We ran r²SCAN+rVV10 on a Si dangling bond (backed by three Si, a centre of the Pb family) near the interface of SiO2/Si0.75Ge0.25(110) strained to Si (0.9 Å into the Si0.75Ge0.25 from interface 1, total charge 0, reaction: Si• + H2S → Si-SH + H) (remark: one path at one site in one model; the bonds that change differ from those named; the released atom ends up bonded, not free; not checked against measurements) and found that its energy of the transition state relative to the neutral dangling bond alone and H2S in the gas is 0.57 eV.
When a Si dangling bond (backed by two Si and one O) near the interface of Al2O3 on Si(001) (0.6 Å into the Si from interface 1, the upper (001) face of Si against Al2O3, total charge 0, reaction: Si• + H2S → Si-SH + H) is calculated with DFT (r2SCAN) (remark: one path at one site in one model; the bonds that change differ from those named; the released atom ends up bonded, not free; only one step of a longer route, starting from an intermediate; not checked against measurements), the energy of the transition state relative to the neutral dangling bond alone and H2S in the gas is 0.97 eV and the energy of the final state relative to the neutral dangling bond alone and H2S in the gas is 0.72 eV.
When Si dangling bond back-bonded to two Si and one O near the HfSiO4/Si(001) interface (0.6 Å into the Si from interface 2, the lower (001) face of Si against HfSiO4, total charge 0, reaction: Si• + H2S → Si-SH + H) is calculated with DFT (r2SCAN) (remark: one path at one site in one model; the bonds that change differ from those named; the released atom ends up bonded, not free; not checked against measurements), the energy of the transition state relative to the neutral dangling bond alone and H2S in the gas is 1.14 eV and the energy of the final state relative to the neutral dangling bond alone and H2S in the gas is 0.25 eV.